Computed values

Calculations on a Si dangling bond backed by two O and one Si near the SiO2/Si(111) interface (1.4 Å into the amorphous SiO2 from interface 1, total charge 0, reaction: Si-H + H′2 → Si-H′ + HH′) with RPBE + transition-state theory with a kT/h prefactor (remark: one path at one site in one model; the same calculation in HSE06 missed its lab check) yield a log10 kf (kf in s⁻¹, ZPE-corrected) at 125 °C of -11.1, a log10 kf (kf in s⁻¹, ZPE-corrected) at 400 °C of -1.0, a zero-point-corrected log10 of the reverse reaction rate in s⁻¹ at 125 °C of -11.0 and a zero-point-corrected log10 of the reverse reaction rate in s⁻¹ at 400 °C of -1.0.
Calculations on a near-interface Ge dangling-bond defect backed by one Ge and two Si at SiO2 on relaxed Si0.75Ge0.25(001) (0.9 Å into the Si0.75Ge0.25 from interface 1, total charge 0, reaction: Ge-H → bare Ge + H in a nearby bond) with r²SCAN + transition-state theory with a kT/h prefactor (remark: one path at one site in one model; the same calculation in HSE06 missed its lab check) yield a log10 kf (kf in s⁻¹, ZPE-corrected) at 125 °C of -13.7 and a log10 kf (kf in s⁻¹, ZPE-corrected) at 400 °C of -2.6.
Calculations on an O vacancy near the nitrided SiO2/4H-SiC interface (polar faces) (0.6 Å into the amorphous SiO2 from interface 2, the C face, (000-1), of 4H-SiC against nitrided SiO2, total charge 0, reaction: Si-C + H2 → Si-H + H-C) with r²SCAN+rVV10 + transition-state theory with a kT/h prefactor (remark: one path at one site in one model; may include a change elsewhere in the stack; the reactants have a lower arrangement; not checked against measurements) yield a log10 kf (kf in s⁻¹, ZPE-corrected) at 125 °C of -12.3 and a log10 kf (kf in s⁻¹, ZPE-corrected) at 400 °C of -1.8.
Calculations on an O vacancy near the interface of orthorhombic HfO2(100) on amorphous SiO2 (0.3 Å into the orthorhombic HfO2 from interface 1, total charge 0, reaction: the O vacancy + H2 → 2 H on its cations) with RPBE + transition-state theory with a kT/h prefactor (remark: one path at one site in one model; the bonds that change differ from those named; not checked against measurements) yield a log10 kf (kf in s⁻¹, ZPE-corrected) at 125 °C of -7.5, a log10 kf (kf in s⁻¹, ZPE-corrected) at 400 °C of 1.1, a zero-point-corrected log10 of the reverse reaction rate in s⁻¹ at 125 °C of -8.7 and a zero-point-corrected log10 of the reverse reaction rate in s⁻¹ at 400 °C of 0.4.
With HSE06 + transition-state theory with a kT/h prefactor, we obtain for a Si dangling bond (backed by three Si) near the interface of HfSiO4 on Si(001) (0.5 Å into the Si from interface 2, the lower (001) face of Si against HfSiO4, total charge 0, reaction: Si-H + HF → Si-F + H2) (remark: one path at one site in one model; not checked against measurements) a log10 kf (kf in s⁻¹, ZPE-corrected) at 125 °C of -4.8, a log10 kf (kf in s⁻¹, ZPE-corrected) at 400 °C of 2.7, a zero-point-corrected log10 of the reverse reaction rate in s⁻¹ at 125 °C of -11.6 and a zero-point-corrected log10 of the reverse reaction rate in s⁻¹ at 400 °C of -1.4.
Calculations on an O vacancy near the interface of amorphous Al2O3 on monolayer MoS2 (1.5 Å into the amorphous Al2O3 from interface 1, total charge +2, reaction: H in the O vacancy + H on a nearby anion → the vacancy + H2) with r²SCAN+rVV10 + transition-state theory with a kT/h prefactor (remark: one path at one site in one model; may include a change elsewhere in the stack; not checked against measurements) yield a log10 kf (kf in s⁻¹, ZPE-corrected) at 125 °C of -3.8 and a log10 kf (kf in s⁻¹, ZPE-corrected) at 400 °C of 3.3.
Calculations on a normal As-As bond close to the interface between Al2O3 and the As-terminated GaAs(001) surface (1.0 Å into the GaAs from interface 1, the upper As-terminated (001) face of GaAs against Al2O3, total charge 0, reaction: among the atoms of As-As + HF, a step that breaks As-H and forms As-H) with r²SCAN + transition-state theory with a kT/h prefactor (remark: one path at one site in one model; a more direct path may be much lower; not checked against measurements) yield a log10 kf (kf in s⁻¹, ZPE-corrected) at 125 °C of -8.4, a log10 kf (kf in s⁻¹, ZPE-corrected) at 400 °C of 0.5, a zero-point-corrected log10 of the reverse reaction rate in s⁻¹ at 125 °C of -1.2 and a zero-point-corrected log10 of the reverse reaction rate in s⁻¹ at 400 °C of 4.8.
With HISS + transition-state theory with a kT/h prefactor, we obtain for V_O near the GeO2/Ge(001) interface (0.6 Å into the amorphous GeO2 from interface 1, total charge 0, reaction: among the atoms of Ge-Ge + HCl, a step that breaks Ge-Ge and O-H and forms Ge-Cl, Ge-O, Ge-H and Ge-O) (remark: one path at one site in one model; a more direct path may be much lower; may include a change elsewhere in the stack; not checked against measurements) a log10 kf (kf in s⁻¹, ZPE-corrected) at 125 °C of 6.6, a log10 kf (kf in s⁻¹, ZPE-corrected) at 400 °C of 9.4, a zero-point-corrected log10 of the reverse reaction rate in s⁻¹ at 125 °C of -18.1 and a zero-point-corrected log10 of the reverse reaction rate in s⁻¹ at 400 °C of -5.2.
With HISS + transition-state theory with a kT/h prefactor, we obtain for a dangling bond on Si back-bonded to one Ge, one O and one Si near the interface between SiO2 and Si0.5Ge0.5(001) strained to the Si lattice (0.7 Å into the Si0.5Ge0.5 from interface 2, total charge 0, reaction: Si-H → H in one of that atom's back bonds) (remark: one path at one site in one model; the same calculation in HSE06 missed its lab check) a log10 kf (kf in s⁻¹, ZPE-corrected) at 125 °C of -13.8 and a log10 kf (kf in s⁻¹, ZPE-corrected) at 400 °C of -2.7.
With r²SCAN+rVV10 + transition-state theory with a kT/h prefactor, we obtain for a near-interface Ge dangling-bond defect backed by one Ge and two Si at SiO2 on relaxed Si0.25Ge0.75(001) (1.4 Å into the Si0.25Ge0.75 from interface 1, total charge 0, reaction: Ge• + HCl → Ge-Cl + H) (remark: one path at one site in one model; the released atom ends up bonded, not free; not checked against measurements) a log10 kf (kf in s⁻¹, ZPE-corrected) at 125 °C of 3.3, a log10 kf (kf in s⁻¹, ZPE-corrected) at 400 °C of 7.4, a zero-point-corrected log10 of the reverse reaction rate in s⁻¹ at 125 °C of 0.7 and a zero-point-corrected log10 of the reverse reaction rate in s⁻¹ at 400 °C of 5.9.